Simulation summary

Be$_2$Ta$_3$N$_4$ in P6$_3$/mmc, hexagonal was studied in r²SCAN, where its shear modulus equals 144 GPa and its Young's modulus equals 373 GPa. Zr$_{57}$O$_{23}$ in P321, trigonal was studied in r²SCAN, where its net moment equals 0.00 μB/atom. Ag$_7$BeZnIn$_{23}$As$_{16}$Se$_{16}$ in P1, triclinic was studied in HSEsol, where its density equals 5.71 g/cm³ and its energy above competing phases equals 20 meV/atom. Within r2SCAN+rVV10, Ta$_7$S$_{12}$ in C2/m, monoclinic is found to have a volume of 18.6 Å³/atom. Within r2SCAN, of the electrons alone, at long wavelengths, orthorhombic perovskite YScO$_3$ is found to have a birefringence of 0.054 and a refractive index of 2.085. Within r²SCAN, tri-α-PbO2-type ZnTa$_2$O$_6$ is found to have a bulk modulus of 179 GPa. Within HSE06, SrLa$_2$Co$_2$ThO$_8$ in P4/mmm, tetragonal is found to have a net moment of 0.00 μB/atom. W$_{12}$Po$_2$Se$_{11}$S$_{11}$ in Cm, monoclinic was studied in r2SCAN+D4, where its net moment equals 0.00 μB/atom. Ni$_{37}$Os$_2$O$_{40}$ in P1, triclinic was studied in r2SCAN+U, where its bulk modulus equals 209 GPa. Within r²SCAN, the (011) surface of CaTaO$_3$ in Pnma, orthorhombic is found to have a work function of 2.42 eV. Within r2SCAN+rVV10, the (210) surface of TlInCl$_2$ in Fm$\bar{3}$m, cubic is found to have an ionization energy of 5.42 eV. CsMnSe2 in C2/c was studied in r2SCAN+rVV10, where its net moment equals 0.00 μB/atom. Within r²SCAN, BaPt$_3$O$_6$ in Cmmm, orthorhombic is found to have a volume of 12.9 Å³/atom. KNaMo$_3$O$_{10}$ in Pnma, orthorhombic was studied in a learned potential, on slabs that it relaxed and DFT didn't, where its mean surface energy of the equilibrium shape, from slabs that a learned potential relaxed and DFT didn't equals 0.33 J/m², its share of the equilibrium shape on its main form of face, from slabs that a learned potential relaxed and DFT didn't equals 53 %, its flatness of the equilibrium shape, from slabs that a learned potential relaxed and DFT didn't equals 1.08, its elongation of the equilibrium shape, from slabs that a learned potential relaxed and DFT didn't equals 1.98 and its sphericity of the equilibrium shape, from slabs that a learned potential relaxed and DFT didn't equals 0.86. Ba$_4$C$_7$ in P2$_1$2$_1$2$_1$, orthorhombic was studied in r2SCAN+rVV10, where its net moment equals 0.00 μB/atom. Sr$_2$Ca$_2$Be$_3$(SO$_4$)F$_{12}$ in P1, triclinic was studied in r2SCAN+rVV10, where its shear modulus equals 37 GPa and its Young's modulus equals 95 GPa.